DFT results

* hydroxylated m-HfO$_2$(-111) with terminal and bridging OH coverages of 2.3 and 2.3 nm⁻², O atom (in C9H17HfN2O3; bonded to O and C; one of 2 alike) of the adsorbed product of the step O-Hf(C5H5)(NMe2)2* + O3 → O-Hf(NMe2)2(C5H5O3)* (earlier: HfCp(NMe2)3 binds at O-H and loses NMe2 as HNMe2), coverage 0.76 × 10¹⁴ cm⁻²: r²SCAN+rVV10 (remark: the product may have lower forms) internuclear distance of the oxygen-oxygen bond 1.44 angstrom, bond distance R(O–C) 1.44 angstrom, perpendicular height above the outermost heavy atom of the adsorbate-free substrate 4.3 angstrom
* (0001) face of ruthenium with 25% of its hcp hollows filled by oxygen in a 2×2 superstructure, O atom (bonded to O, and to Ru of the surface) of intact adsorbed O3, coverage 0.99 × 10¹⁴ cm⁻²: r²SCAN+rVV10 (remark: at best metastable, as a reacted form is lower) internuclear distance of the oxygen-oxygen bond 1.38 angstrom, interatomic distance of the O-Ru bond (adsorbate to substrate) 1.95 angstrom, perpendicular height above the outermost heavy atom of the adsorbate-free substrate 0.8 angstrom